Relaxed structures from a DFT study of Ga on As's site at the Ga core of the Lomer edge dislocation in GaAs (F-43m)

They can include metastable forms and reference structures, such as a clean host or a free molecule. Learned potentials proposed many of the starting structures, and made any amorphous part.

The defect in the dipole's cell (As279Ga281, charge +1, net moment 1 μB), relaxed in r2SCAN:
560
Lattice="19.9079 -20.1493 -2.0116 19.9108 20.1493 1.9971 0 0 16.0337" pbc="T T T"
Ga 8.609 -6.769 -0.065
Ga 19.964 -17.997 -0.007
As 22.056 -16.556 -0.008
As 18.082 -16.512 -0.007
Ga 24.424 -12.259 -0.009
Ga 20.434 -12.241 -0.007
Ga 16.539 -12.143 -0.006
Ga 12.628 -11.993 -0.004
As 26.504 -10.86 -0.009
As 22.441 -10.796 -0.008
As 10.61 -10.692 -0.005
As 14.628 -10.682 -0.006
As 18.52 -10.749 -0.006
Ga 12.579 -6.693 -0.003
Ga 16.461 -6.552 0.005
Ga 20.338 -6.463 -0.004
Ga 24.359 -6.454 -0.008
Ga 28.462 -6.362 -0.009
Ga 32.593 -6.362 -0.01
As 10.562 -5.414 -0.048
As 6.765 -5.251 -0.021
As 14.452 -5.212 0.004
As 18.314 -5.025 -0.003
As 22.289 -5.017 -0.006
As 26.342 -4.966 -0.01
As 34.715 -4.965 -0.011
As 30.528 -4.845 -0.012
Ga 11.829 -1.202 -0.045
Ga 5.622 -0.806 -0.004
Ga 15.652 -0.81 -0.009
Ga 1.586 -0.734 0.003
Ga 19.666 -0.74 -0.006
Ga 23.71 -0.699 -0.007
Ga 37.353 -0.696 -0.011
Ga 27.811 -0.623 -0.008
Ga 33.248 -0.621 -0.01
As 19.586 -19.408 1.991
Ga 18.293 -15.094 1.997
Ga 22.261 -15.129 1.996
As 20.326 -13.666 1.996
As 24.341 -13.712 1.996
As 16.473 -13.521 1.999
Ga 10.6 -9.354 2.001
Ga 18.514 -9.356 1.998
Ga 22.439 -9.351 1.996
Ga 26.492 -9.372 1.995
Ga 30.525 -9.378 1.994
Ga 14.613 -9.341 1.999
As 8.598 -8.032 2.002
As 12.602 -8.03 2
As 16.555 -7.931 1.999
As 20.448 -7.888 1.997
As 24.449 -7.914 1.995
As 28.507 -7.857 1.994
Ga 10.247 -4.222 2.002
Ga 7.321 -4.022 2.003
Ga 14.164 -3.855 1.999
Ga 18.047 -3.616 1.997
Ga 22.075 -3.588 1.996
Ga 26.198 -3.513 1.995
Ga 34.874 -3.514 1.992
Ga 30.532 -3.358 1.993
As 12.087 -2.563 1.999
As 5.534 -2.261 2.003
As 15.937 -2.221 1.998
As 19.961 -2.151 1.997
As 24.018 -2.118 1.996
As 37.068 -2.119 1.991
Ga 8.959 -2.011 1.999
As 28.212 -2.025 1.995
As 32.857 -2.025 1.993
Ga 13.037 1.944 1.999
Ga 8.216 1.985 2.002
Ga 4.075 2.118 2.004
Ga 17.165 2.108 1.997
Ga 21.178 2.144 1.997
Ga 25.121 2.199 1.996
Ga 35.934 2.204 1.991
Ga 28.793 2.673 1.994
Ga 32.261 2.675 1.993
As 10.622 3.156 2
As 6.248 3.508 2.002
As 14.983 3.487 1.999
As 19.086 3.587 1.998
As 23.059 3.629 1.997
As 26.767 3.921 1.994
As 34.286 3.924 1.992
As 30.526 4.269 1.993
Ga 12.633 7.746 2
Ga 8.598 7.751 2.002
Ga 16.709 7.877 1.999
Ga 20.7 7.898 1.997
Ga 24.59 7.991 1.996
Ga 28.506 8.152 1.992
As 10.616 9.269 2.001
As 14.635 9.284 2
As 18.693 9.343 1.999
As 22.612 9.39 1.995
As 26.498 9.451 1.993
Ga 24.664 13.571 2
Ga 16.788 13.694 2.002
Ga 20.805 13.684 2.006
As 18.86 15.134 2.001
As 22.838 15.124 2.002
Ga 19.962 -18.003 3.998
As 22.056 -16.564 3.994
As 18.081 -16.515 3.998
Ga 24.424 -12.259 4
Ga 20.433 -12.241 4
Ga 16.538 -12.144 4.003
Ga 12.629 -11.993 4.003
As 26.503 -10.86 3.999
As 22.44 -10.796 3.999
As 10.61 -10.693 4.006
As 14.628 -10.682 4.005
As 18.52 -10.749 4.002
Ga 12.58 -6.694 4.004
Ga 16.462 -6.553 3.993
Ga 20.337 -6.462 3.997
Ga 24.358 -6.454 3.997
Ga 28.462 -6.361 3.997
Ga 32.593 -6.362 3.996
As 6.766 -5.252 4.026
As 14.453 -5.212 3.994
As 18.314 -5.025 3.998
As 22.289 -5.017 3.999
As 26.342 -4.966 3.998
As 34.715 -4.965 3.996
As 30.528 -4.845 3.999
Ga 11.829 -1.204 4.043
Ga 5.622 -0.807 4.01
Ga 15.652 -0.81 4.005
Ga 1.585 -0.734 4.006
Ga 19.666 -0.739 4.001
Ga 23.71 -0.698 3.999
Ga 37.352 -0.695 3.994
Ga 27.812 -0.622 3.998
Ga 33.247 -0.62 3.996
As 13.474 0.553 3.995
As 3.723 0.688 3.993
As 7.731 0.662 4.048
As 17.532 0.698 3.998
As 21.566 0.741 3.999
As 25.611 0.81 3.999
As 35.449 0.812 3.992
As 29.283 1.336 3.998
As 31.773 1.337 3.996
Ga 10.614 4.678 4.011
Ga 6.402 4.948 4.01
Ga 14.823 4.929 4.005
Ga 18.876 5.012 4.002
Ga 22.842 5.044 4.001
Ga 26.676 5.293 3.999
Ga 34.374 5.296 3.996
Ga 30.524 5.567 3.998
As 8.579 6.248 4.007
As 12.651 6.242 4.006
As 16.792 6.423 4.004
As 20.81 6.475 4.002
As 24.66 6.616 3.999
As 28.513 6.823 3.999
As 32.535 6.825 3.997
Ga 14.649 10.774 4.004
Ga 18.697 10.789 4.003
Ga 22.617 10.78 4
Ga 26.516 10.791 4
As 16.693 12.232 4.003
As 24.574 12.203 4
As 12.637 12.291 4.005
As 20.688 12.253 4.002
Ga 23.205 16.524 4.001
Ga 19.114 16.562 4.002
As 21.266 17.992 4.002
Ga 8.61 -6.769 4.069
As 10.563 -5.415 4.051
Ga 9.423 -1.015 4.223
As 19.563 -19.399 6.005
Ga 18.292 -15.097 6.004
Ga 22.26 -15.134 6.001
As 20.326 -13.669 6.002
As 24.333 -13.706 6.008
As 16.474 -13.522 6.007
Ga 10.62 -9.372 6.022
Ga 18.511 -9.351 6.003
Ga 26.491 -9.369 6.002
Ga 30.525 -9.376 6.001
Ga 14.614 -9.337 6.009
Ga 22.437 -9.347 6.001
As 12.605 -8.025 6.015
As 16.553 -7.923 6.001
As 20.447 -7.885 6.002
As 24.448 -7.912 6.002
As 28.506 -7.856 6.002
Ga 10.588 -4.018 6.016
Ga 6.832 -3.863 6.016
Ga 14.371 -3.863 6.007
Ga 18.137 -3.618 6.006
Ga 22.111 -3.589 6.004
Ga 26.209 -3.512 6.003
Ga 34.844 -3.511 6.001
Ga 30.527 -3.352 6.002
As 8.77 -2.495 6.031
As 12.418 -2.513 6.016
As 5.131 -2.196 6.01
As 16.086 -2.205 6.006
As 20.026 -2.144 6.004
As 24.042 -2.115 6.003
As 37.009 -2.113 5.998
As 28.217 -2.022 6.002
As 32.837 -2.021 5.999
Ga 13.032 1.927 6.014
Ga 4.071 2.103 6.008
Ga 17.163 2.103 6.005
Ga 21.178 2.142 6.004
Ga 25.121 2.198 6.004
Ga 35.932 2.201 5.997
Ga 28.792 2.673 6.002
Ga 32.26 2.674 6
As 10.617 3.153 6.018
As 6.228 3.522 6.027
As 14.979 3.478 6.006
As 19.085 3.584 6.004
As 23.059 3.628 6.004
As 26.766 3.921 6.002
As 34.285 3.923 5.999
As 30.526 4.269 6.002
Ga 12.633 7.747 6.01
Ga 8.597 7.751 6.013
Ga 16.71 7.878 6.008
Ga 20.701 7.897 6.006
Ga 24.591 7.991 6.004
Ga 28.506 8.152 6.005
As 10.616 9.269 6.01
As 14.635 9.284 6.008
As 18.693 9.343 6.007
As 22.612 9.39 6.006
As 26.498 9.451 6.006
Ga 24.664 13.57 6
Ga 16.789 13.694 6.005
Ga 20.806 13.684 5.998
As 18.861 15.134 6.004
As 22.838 15.125 6
As 8.599 -8.087 6.058
Ga 8.194 2.011 6.062
Ga 19.955 -17.998 8.01
As 22.045 -16.553 8.009
As 18.076 -16.51 8.01
Ga 20.433 -12.243 8.008
Ga 24.417 -12.249 8.007
Ga 16.54 -12.145 8.012
Ga 12.635 -12 8.018
As 26.502 -10.858 8.006
As 22.435 -10.789 8.007
As 10.617 -10.704 8.026
As 14.63 -10.682 8.013
As 18.521 -10.748 8.008
Ga 8.625 -6.687 8.02
Ga 12.582 -6.673 8.013
Ga 16.482 -6.561 8.01
Ga 20.351 -6.467 8.009
Ga 24.365 -6.455 8.007
Ga 28.463 -6.361 8.006
Ga 32.587 -6.361 8.005
As 10.598 -5.359 8.014
As 6.727 -5.227 8.017
As 14.485 -5.221 8.012
As 18.335 -5.031 8.009
As 22.301 -5.019 8.008
As 26.346 -4.966 8.007
As 34.703 -4.966 8.005
As 30.525 -4.843 8.006
Ga 9.393 -1.209 8.037
Ga 11.823 -1.222 8.021
Ga 5.557 -0.806 8.02
Ga 15.665 -0.814 8.012
Ga 1.549 -0.736 8.017
Ga 19.677 -0.74 8.01
Ga 23.716 -0.699 8.008
Ga 37.334 -0.696 8.003
Ga 27.813 -0.623 8.006
Ga 33.239 -0.621 8.004
As 13.469 0.543 8.014
As 7.75 0.561 8.017
As 3.683 0.709 8.018
As 17.54 0.701 8.01
As 21.572 0.743 8.008
As 25.614 0.811 8.008
As 35.437 0.816 8.002
As 29.282 1.337 8.006
As 31.77 1.338 8.005
Ga 10.617 4.677 8.022
Ga 14.822 4.925 8.012
Ga 6.393 4.957 8.028
Ga 18.876 5.009 8.009
Ga 22.842 5.043 8.009
Ga 26.675 5.292 8.008
Ga 34.374 5.296 8.004
Ga 30.525 5.566 8.007
As 8.578 6.248 8.017
As 12.652 6.243 8.015
As 16.791 6.42 8.01
As 20.808 6.473 8.009
As 24.659 6.616 8.008
As 28.513 6.821 8.009
As 32.536 6.825 8.005
Ga 14.65 10.776 8.01
Ga 18.698 10.792 8.008
Ga 22.616 10.785 8.009
Ga 26.496 10.774 8.023
As 16.692 12.235 8.01
As 24.574 12.209 8.011
As 12.636 12.293 8.012
As 20.688 12.259 8.006
Ga 22.997 16.532 8.011
Ga 19.031 16.562 8.011
As 21.112 18.011 8.007
As 19.563 -19.399 10.016
Ga 18.294 -15.095 10.017
Ga 22.259 -15.131 10.017
As 20.326 -13.665 10.016
As 24.333 -13.704 10.007
As 16.475 -13.522 10.017
Ga 18.518 -9.356 10.014
Ga 26.492 -9.37 10.011
Ga 30.524 -9.376 10.01
Ga 10.611 -9.345 10.017
Ga 14.615 -9.333 10.016
Ga 22.44 -9.349 10.014
As 8.601 -8.031 10.018
As 12.61 -8.016 10.017
As 16.563 -7.929 10.015
As 20.453 -7.888 10.014
As 24.451 -7.914 10.012
As 28.507 -7.856 10.011
Ga 10.6 -4.024 10.018
Ga 6.834 -3.862 10.019
Ga 14.376 -3.858 10.016
Ga 18.146 -3.62 10.014
Ga 22.116 -3.59 10.013
Ga 26.212 -3.513 10.011
Ga 34.838 -3.513 10.009
Ga 30.525 -3.352 10.01
As 8.776 -2.505 10.018
As 12.427 -2.511 10.017
As 5.122 -2.204 10.02
As 16.096 -2.207 10.015
As 20.033 -2.144 10.014
As 24.046 -2.115 10.013
As 37.001 -2.113 10.008
As 28.217 -2.022 10.011
As 32.833 -2.021 10.009
Ga 8.186 1.944 10.019
Ga 13.035 1.932 10.016
Ga 4.059 2.118 10.021
Ga 17.167 2.106 10.014
Ga 21.179 2.142 10.013
Ga 25.121 2.197 10.013
Ga 35.929 2.202 10.007
Ga 28.791 2.672 10.011
Ga 32.26 2.673 10.009
As 10.613 3.14 10.018
As 6.24 3.497 10.019
As 14.982 3.481 10.016
As 19.088 3.587 10.015
As 23.059 3.628 10.012
As 26.766 3.919 10.011
As 34.284 3.923 10.008
As 30.525 4.268 10.01
Ga 12.635 7.75 10.016
Ga 8.597 7.755 10.017
Ga 16.709 7.877 10.014
Ga 20.698 7.897 10.014
Ga 24.584 7.984 10.018
Ga 28.506 8.15 10.015
As 10.617 9.271 10.017
As 14.635 9.287 10.015
As 18.691 9.344 10.013
As 22.609 9.39 10.013
As 26.492 9.44 10.026
Ga 24.644 13.581 10.013
Ga 16.774 13.692 10.016
Ga 20.782 13.678 10.014
As 18.836 15.13 10.014
As 22.795 15.117 10.013
Ga 19.963 -18.003 12.023
As 22.056 -16.563 12.023
As 18.081 -16.514 12.021
Ga 24.424 -12.258 12.016
Ga 20.433 -12.238 12.02
Ga 16.54 -12.142 12.02
Ga 12.635 -11.998 12.016
As 26.503 -10.859 12.015
As 22.441 -10.794 12.018
As 10.617 -10.703 12.009
As 14.629 -10.68 12.019
As 18.52 -10.745 12.022
Ga 8.625 -6.687 12.017
Ga 12.582 -6.673 12.021
Ga 16.483 -6.561 12.021
Ga 20.351 -6.466 12.018
Ga 24.365 -6.455 12.016
Ga 28.464 -6.361 12.015
Ga 32.587 -6.362 12.014
As 10.598 -5.359 12.022
As 6.727 -5.227 12.021
As 14.486 -5.221 12.02
As 18.335 -5.03 12.019
As 22.301 -5.02 12.018
As 26.346 -4.966 12.016
As 34.703 -4.966 12.014
As 30.525 -4.843 12.015
Ga 9.393 -1.209 12
Ga 11.823 -1.223 12.013
Ga 5.557 -0.806 12.021
Ga 15.665 -0.814 12.017
Ga 1.549 -0.736 12.025
Ga 19.677 -0.74 12.018
Ga 23.716 -0.699 12.017
Ga 37.333 -0.696 12.013
Ga 27.813 -0.622 12.016
Ga 33.239 -0.621 12.014
As 13.469 0.543 12.018
As 7.75 0.561 12.021
As 3.684 0.709 12.024
As 17.54 0.701 12.019
As 21.573 0.744 12.018
As 25.614 0.811 12.018
As 35.437 0.816 12.013
As 29.282 1.337 12.015
As 31.77 1.338 12.014
Ga 10.617 4.678 12.013
Ga 14.822 4.926 12.02
Ga 6.393 4.959 12.01
Ga 18.875 5.01 12.02
Ga 22.837 5.037 12.019
Ga 26.674 5.288 12.017
Ga 34.38 5.289 12.015
Ga 30.527 5.563 12.015
As 8.577 6.249 12.019
As 12.652 6.244 12.019
As 16.79 6.423 12.021
As 20.807 6.474 12.019
As 24.654 6.606 12.017
As 28.513 6.815 12.016
As 32.541 6.815 12.015
Ga 14.646 10.775 12.021
Ga 18.691 10.789 12.019
Ga 22.611 10.784 12.017
Ga 26.508 10.802 12.016
As 16.686 12.232 12.02
As 24.564 12.212 12.017
As 12.634 12.292 12.021
As 20.678 12.253 12.018
Ga 22.985 16.529 12.018
Ga 19.02 16.559 12.019
As 21.101 18.009 12.018
As 19.586 -19.408 14.029
Ga 18.293 -15.094 14.023
Ga 22.261 -15.129 14.022
As 20.326 -13.666 14.022
As 24.341 -13.712 14.02
As 16.474 -13.52 14.024
Ga 10.62 -9.371 14.013
Ga 26.492 -9.371 14.021
Ga 30.525 -9.377 14.019
Ga 14.613 -9.335 14.024
Ga 18.511 -9.349 14.028
Ga 22.439 -9.349 14.023
As 8.598 -8.087 13.979
As 12.604 -8.024 14.02
As 16.553 -7.922 14.031
As 20.448 -7.886 14.025
As 24.449 -7.913 14.021
As 28.506 -7.857 14.019
Ga 10.587 -4.017 14.02
Ga 6.833 -3.863 14.022
Ga 14.371 -3.863 14.025
Ga 18.138 -3.618 14.022
Ga 22.111 -3.589 14.021
Ga 26.209 -3.513 14.02
Ga 34.844 -3.512 14.018
Ga 30.527 -3.352 14.019
As 8.77 -2.494 14.006
As 12.419 -2.514 14.017
As 5.131 -2.196 14.03
As 16.086 -2.205 14.024
As 20.026 -2.144 14.023
As 24.042 -2.115 14.022
As 37.009 -2.113 14.018
As 28.217 -2.022 14.02
As 32.837 -2.021 14.019
Ga 13.033 1.928 14.018
Ga 8.193 2.013 13.975
Ga 4.071 2.104 14.033
Ga 17.163 2.103 14.023
Ga 21.177 2.141 14.024
Ga 25.12 2.196 14.023
Ga 35.933 2.2 14.019
Ga 28.792 2.671 14.021
Ga 32.261 2.672 14.02
As 10.617 3.154 14.016
As 6.228 3.523 14.01
As 14.979 3.479 14.026
As 19.084 3.584 14.025
As 23.057 3.626 14.025
As 26.766 3.918 14.022
As 34.287 3.921 14.021
As 30.526 4.267 14.02
Ga 12.633 7.748 14.024
Ga 8.597 7.752 14.024
Ga 16.709 7.879 14.025
Ga 20.699 7.899 14.023
Ga 24.584 7.985 14.015
Ga 28.506 8.15 14.016
As 10.616 9.27 14.025
As 14.634 9.286 14.025
As 18.692 9.345 14.026
As 22.61 9.391 14.021
As 26.493 9.441 14.007
Ga 24.644 13.581 14.02
Ga 16.774 13.691 14.025
Ga 20.782 13.678 14.023
As 18.836 15.129 14.024
As 22.795 15.117 14.023
Ga 9.423 -1.011 15.812
As 13.476 0.553 16.037
As 3.723 0.689 16.048
As 7.73 0.664 15.988
As 17.532 0.698 16.031
As 21.565 0.74 16.029
As 25.611 0.809 16.027
As 35.449 0.811 16.023
As 29.284 1.335 16.024
As 31.773 1.336 16.024
Ga 10.614 4.679 16.024
Ga 6.402 4.948 16.028
Ga 14.823 4.929 16.026
Ga 18.876 5.012 16.027
Ga 22.842 5.044 16.027
Ga 26.675 5.292 16.024
Ga 34.374 5.297 16.023
Ga 30.526 5.567 16.023
As 8.579 6.248 16.029
As 12.651 6.243 16.028
As 16.791 6.423 16.028
As 20.809 6.475 16.027
As 24.66 6.617 16.024
As 28.513 6.822 16.022
As 32.536 6.826 16.022
Ga 14.649 10.775 16.031
Ga 18.697 10.793 16.031
Ga 22.616 10.786 16.026
Ga 26.495 10.774 16.01
As 16.691 12.234 16.031
As 24.574 12.209 16.023
As 12.636 12.292 16.03
As 20.687 12.259 16.031
Ga 22.997 16.532 16.026
Ga 19.031 16.562 16.027
As 21.113 18.011 16.03
